Computed values

triclinic C<sub>14</sub>H<sub>10</sub>Br<sub>4</sub>FeS<sub>9</sub> (space group P-1, #2); LDA; calculated E<sub>g</sub>: 0.0 eV
orthorhombic HfTiPd<sub>2</sub>Ni<sub>2</sub>Al<sub>2</sub> (space group Pmn2<sub>1</sub>, #31), +2% biaxial strain in the (001) plane; AM05; calculated E<sub>g</sub>: 0.0 eV
tetragonal TlHBr<sub>2</sub> (space group I4/mcm, #140), +1.5% shear strain between [110] and [001]; HSEsol; calculated E<sub>g</sub>: 3.3 eV
tetragonal MnPt<sub>2</sub>PdCo<sub>2</sub> (space group P4mm, #99); HSEsol; calculated E<sub>g</sub>: 0.0 eV
orthorhombic SiClF<sub>3</sub> (space group Cmc2<sub>1</sub>, #36), at 4 GPa; PBE0; calculated E<sub>g</sub>: 8.9 eV
rhombohedral Mg<sub>3</sub>HgZnS<sub>5</sub> (space group R3m, #160); PBEsol; calculated E<sub>g</sub>: 1.2 eV
trigonal Ge<sub>5</sub>Si<sub>10</sub>C (space group P3m1, #156); HSE06; calculated E<sub>g</sub>: 0.0 eV
trigonal LaYGeN<sub>2</sub>O<sub>2</sub> (space group P3m1, #156); r2SCAN; calculated E<sub>g</sub>: 1.9 eV
Mg3S2Se (space group R3m); HSE06; calculated E<sub>g</sub>: 3.8 eV
orthorhombic Ti<sub>7</sub>CoCu<sub>8</sub> (space group Pmm2, #25), -3% uniaxial strain along [001]; r2SCAN; calculated E<sub>g</sub>: 0.0 eV
trigonal IrRu (space group P-3m1, #164); HSEsol; calculated E<sub>g</sub>: 0.0 eV
orthorhombic CoC<sub>4</sub>N<sub>2</sub>H<sub>4</sub>Cl<sub>2</sub> (space group Cmmm, #65); HISS; calculated E<sub>g</sub>: 2.6 eV
monoclinic HfNi<sub>3</sub>Si<sub>4</sub> (space group Pm, #6), -4.5% biaxial strain in the (010) plane, other dimensions held; HSE06; calculated E<sub>g</sub>: 0.0 eV
rhombohedral Pd<sub>4</sub>In<sub>3</sub> (space group R-3, #148), +2.25% uniaxial strain along [1-100], other dimensions held; r2SCAN+D3(BJ)-ATM; calculated E<sub>g</sub>: 0.0 eV
trigonal Co<sub>2</sub>AlSi<sub>2</sub> (space group P-3m1, #164); HLE17; calculated E<sub>g</sub>: 0.0 eV
orthorhombic ordered Zr<sub>0.5</sub>Ti<sub>2.5</sub>O<sub>4</sub> (space group Cmmm, #65); HSE06; calculated E<sub>g</sub>: 0.0 eV